Computed values

1. CsTa(PO4)2 (space group C2/m): r²SCAN 2p orbital population per O atom (occupied states) 5.0, centroid of the occupied O 2p PDOS (E_VBM = 0) -2.79 eV
2. TiW3 (space group Fm-3m): r²SCAN unscreened intraband plasma energy 7.43 eV, energy of the lowest-lying plasmon 15.49 eV, absorptance averaged over the solar spectrum in the opaque limit 36 %, light transmittance τv of a 10 nm layer 20 %, mean interband ε″ (800–2500 nm) 27
3. HfPdZn2 (space group F-43m): r²SCAN ε2^inter(3 eV) 10, ε2^inter(5 eV) 13
4. MgTiCoNi (space group F-43m): r²SCAN Mg–Co nearest-neighbor distance 2.59 Å, Mg–Ni nearest-neighbor distance 2.59 Å, Ti–Co nearest-neighbor distance 2.59 Å
5. Hf3Ru4Ge (space group Pmmm): r²SCAN (remark: metallic, and in good metals electrons carry most of the heat) Pugh's ductility index (B/G) 1.99, longitudinal sound velocity vL 5.25 km s⁻¹, transverse sound velocity 2.88 km s⁻¹, vm 3.21 km s⁻¹, characteristic Debye temperature Θ 379 K, κL,min 0.96 W m-1 K-1
6. YScIrCu (space group F-43m): r²SCAN Sc–Ir nearest-neighbor distance 2.89 Å, Y–Cu nearest-neighbor distance 2.89 Å, Y–Ir nearest-neighbor distance 2.89 Å
7. Zr3Fe8Co (space group R3m): r²SCAN plasma frequency ωp 2.53 eV, rms Fermi velocity ⟨v_F²⟩^(1/2) 2.13 ×10⁵ m/s, ρ0 × λ 19.2 ×10⁻¹⁶ Ω m², ωp,min 2.17 eV, highest plasma frequency ωp in any direction 2.69 eV, resistivity × MFP along the best axis 17.8 ×10⁻¹⁶ Ω m²
8. ScMgRu4Ga2 (space group P4/mmm): r²SCAN electric field gradient Vzz at Sc -0.51 ×10²¹ V/m², electric field gradient asymmetry η at the scandium nucleus 0.00, magnitude of the Sc quadrupole coupling constant 2.72 MHz, highest nuclear quadrupole resonance frequency of scandium 0.582 MHz, electric field gradient Vzz at Mg 0.45 ×10²¹ V/m², electric field gradient asymmetry η at the magnesium nucleus 0.00